At the r²SCAN level, monoclinic PbSn$_3$O$_8$ [P2/m] shows a bulk modulus of 188 GPa.

According to r²SCAN+rVV10, R-3c Cr$_2$O$_3$(0001)/R-3c Al$_2$O$_3$(0001) has a W$_{sep}$ of 4.31 J m-2, a shortest film–substrate distance of 1.96 angstrom and a dipole-induced potential shift at the interface of -0.478 eV.

At the r²SCAN level, cubic Sc$_6$In$_2$O [Fm-3m] shows a first-step mass gain due to Mg uptake of 18.9 %.

According to r²SCAN+rVV10, F-43m ZnSe(110)/P2$_1$/c La$_2$Si$_2$O$_7$(011) has a W$_{sep}$ of 0.708 J m-2, a shortest film–substrate distance of 1.99 angstrom and a dipole-induced potential shift at the interface of 2.70 eV.

At the r²SCAN+rVV10 level, R-3m Bi$_2$Te$_3$(0001)/P4$_2$/n Ag$_4$SiO$_4$(101) shows a W$_{sep}$ of 0.726 J m-2, a shortest film–substrate distance of 2.71 angstrom and a dipole-induced potential shift at the interface of -0.481 eV.

At the r²SCAN+rVV10 with HSE06 band edges level, P6$_3$/mmc Ta$_2$GaC(0001) on a R-3c GaF$_3$(01-12) substrate (remark: this method failed a lab check: a barrier's change between two metals on one substrate) shows an n-type SBH of 1.16 eV and a p-type SBH of 6.60 eV.

According to r²SCAN, the (11-20) surface of beta-tridymite SiO2 [P63/mmc] has a surface energy σ of 1.20 J m-2. Experiment gives SiO2 (quartz, P3121) a surface energy of 0.76 J/m² (single crystal, (11-20) face, 298 K, double cantilever cleavage).

According to r²SCAN+rVV10, Pnma SrRuO3(010) on Cmcm YGe3(010) has a W$_{sep}$ of 5.32 J m-2, a shortest film–substrate distance of 2.15 angstrom and a Φ(SrRuO$_3$) − Φ(YGe$_3$) of 2.08 eV.

According to r²SCAN+rVV10, Fm-3m HoTe(100)/Fm-3m NaBr(100), lattice match 2 (remark: this method failed a lab check: work of separation) has a W$_{sep}$ of 0.220 J m-2.

At the r²SCAN+rVV10 with HSE06 band edges level, P6$_3$mc CdS(11-20) deposited on P-1 Ca$_2$V$_2$O$_7$(101) shows a valence band offset E$_v$(CdS) − E$_v$(Ca$_2$V$_2$O$_7$) of 1.76 eV and a conduction band offset E$_c$(CdS) − E$_c$(Ca$_2$V$_2$O$_7$) of -0.556 eV.

At the r²SCAN level, the Si(111)/HfSi interface shows an interface energy per unit area of 0.960 J m-2.

According to r²SCAN+rVV10, Fm-3m ScS(100)/Pm-3m LuMg(100) has a W$_{sep}$ of 2.24 J m-2, a shortest film–substrate distance of 2.58 angstrom and a Φ(ScS) − Φ(LuMg) of -0.483 eV.

According to r²SCAN+rVV10, R-3m PtCoO$_2$(0001)/I4/mmm In(101) has a W$_{sep}$ of 4.27 J m-2, a shortest film–substrate distance of 2.52 angstrom and a Φ(PtCoO$_2$) − Φ(In) of 1.13 eV.

According to r²SCAN+rVV10, Imm2 Cu$_2$GeTe$_3$(121)/P6$_3$/mmc Na$_3$Sb(0001), lattice match 2 (remark: this method failed a lab check: work of separation) has a W$_{sep}$ of 0.749 J m-2.

At the r²SCAN+rVV10 with HSE06 band edges level, Fm-3m Co$_2$MnSi(110) on a Pnma GdGaO$_3$(001) substrate (remark: this method failed a lab check: a barrier's change between two metals on one substrate; 4f levels left out) shows an n-type SBH of 2.17 eV and a p-type SBH of 3.65 eV.

At the r²SCAN+rVV10 level, I4/mmm La2O2Te(101) on P63/mmc InSe(0001) shows a W$_{sep}$ of 0.362 J m-2, a shortest film–substrate distance of 3.29 angstrom and a dipole-induced potential shift at the interface of -1.23 eV.